formula; space group; method; remark; enthalpy of formation [eV per atom]
CTaV; R3m; LDA; -; -0.45
Al2N5Sc3; Immm; PET-OMAD-S (machine-learned potential); -; -1.74
Pt3Se8; R-3; LAK; doubtful: it includes the strain energy of another functional's geometry; -0.14
BaNi2P4; Immm; HSE06; -; -0.73
Cu2HgSnSTe3; Cm; PET-OMat-S (machine-learned potential); -; -0.18
Ag8In; I4/mmm; LDA; doubtful: it includes the strain energy of another functional's geometry; -0.01
CuMg2Ni; Fm-3m; PBEsol; -; -0.07
Te8Ti3Zr; R-3m; LDA; -; -0.73